Computed values

rVV10 gives an ultrathin sheet of MoSe2Te2W (No. 8) (2 layers) (remark: doubtful) a hole mass (harmonic mean over directions) of 3.743 m_e.
r2SCAN meta-GGA predicts that PdPt2 (No. 139) has a volume of 15.1 Å³ per atom.
r2SCAN meta-GGA gives the point defect Li(i)^{0} in CrPSe4 (No. 2) (36-atom cell, from the pure elements) (remark: doubtful: it includes the strain energy of another functional's geometry) a formation energy of -1.25 eV.
DFT (PBEsol) gives the (100) surface of NiBi (Cmcm) (9.2 Å film) (remark: doubtful) a density of states within about 0.2 eV of the Fermi level of 0.630 states/eV per atom.
DFT (PBEsol) gives Ru5Sc6 (No. 71) a transverse speed of sound in a polycrystal of 2.387 km/s and an elastic Debye temperature of 310.0 K.
r2SCAN meta-GGA predicts that Zr4CrZn3 (P4/mmm) has a density of states within about 0.2 eV of the Fermi level of 0.737 states/eV per atom, a shear modulus (Hill average) of 42.54 GPa, a Young's modulus (Hill average) of 113.9 GPa, an elastic constant C11 of 173.9 GPa, an elastic constant C12 of 91.04 GPa and an elastic constant C13 of 96.82 GPa.
r2SCAN meta-GGA predicts that CuRh3Ti2 (No. 164) has a formation energy of -0.73 eV per atom.
r2SCAN meta-GGA gives the point defect C(N) (6-fold site) in NSr (No. 12) (1 in 16) a substitution energy of 3.66 eV.
DFT (PBEsol) gives the (0001) surface of C40 CrSi2 (P6222) (8.4 Å film) a calculated band gap of 0.00 eV. In the lab, bulk CrSi2 (P6222) shows a band gap of 0.3 eV (approximate).
r²SCAN+SOC gives the point defect Rh(Pd) in CoO2Pd delafossite (1 in 7) a substitution energy of 0.18 eV.
DFT (PBEsol) gives a (100) slab of Ni6RhW (No. 139) (3.6 Å film) a magnetic moment of 0.14 μB per atom.
DFT (PBEsol) predicts that the point defect V(Ir)^{0} in Ge2IrNiSi2 (No. 166) (24-atom cell, from the pure elements) has a formation energy of 1.75 eV.
rSCAN predicts that AgCuGeMgO4 (No. 82) has a density of states within about 0.4 eV of the Fermi level of 0.586 states/eV per atom.
MACE-MPA-0 (machine-learned potential) predicts that CoCu2Ni (No. 166) has an elastic constant C44 of 59.56 GPa, a Poisson's ratio (Hill average) of 0.304, a longitudinal speed of sound in a polycrystal of 5.436 km/s, a transverse speed of sound in a polycrystal of 2.886 km/s and an elastic Debye temperature of 427.1 K.
HSE06 hybrid DFT predicts that a (11-20) surface slab of Ag3Al (about 9 Å thick, with Mg for the outermost Ag) (remark: doubtful) has a density of states within about 0.2 eV of the Fermi level of 0.171 states/eV per atom.
HSE06 hybrid DFT predicts that a (111) slab of Ba2H6Os (No. 225) (4.6 Å film) has a surface energy of 0.40 J/m².
HSE06 hybrid DFT predicts that AuFe2Pt (No. 123) (remark: doubtful: it includes the strain energy of another functional's geometry) has a formation energy of -0.26 eV per atom.
optB86b-vdW predicts that a (010) slab of AlAu4 (No. 65) (19.5 Å film) has a density of states within about 0.2 eV of the Fermi level of 0.308 states/eV per atom.
r²SCAN+SOC gives a (11-20) slab of BaF2Sr (No. 166) (11.0 Å film) a density of states within about 0.2 eV of the Fermi level of 0.280 states/eV per atom.
HSE06 hybrid DFT gives Ni2Sc5Sn (No. 69) a density of states within about 0.4 eV of the Fermi level of 0.868 states/eV per atom.
DFT (PBEsol) predicts that the point defect La(Np) in Co2Np (No. 227) (12.5% La) has a spin polarisation near the Fermi level of 49.02 %.
HSE06 hybrid DFT predicts that a (100) slab of AuBaCoP (No. 129) (7.6 Å film) (remark: doubtful: it includes the strain energy of another functional's geometry) has a surface energy of 0.86 J/m².
r2SCAN meta-GGA predicts that BiGa2Sb (No. 115) has a density of 6.418 g/cm³, a mean distance to the nearest neighbour of 2.691 Å, a mean distance from Sb to its 4 nearest neighbours of 2.678 Å and a mean distance from Bi to its 4 nearest neighbours of 2.729 Å.
HSE06 hybrid DFT predicts that NaLi3PtO4 (Cm) has an energy of mixing from Li4PtO4 and Na4PtO4 in the I4/m structure of 33.59 meV/atom.